DFT results

Ta2AsP (space group Pmm2), (2,2) superlattice; DFT-r2SCAN; average bond length from As to its 6 closest atoms: 2.602 Å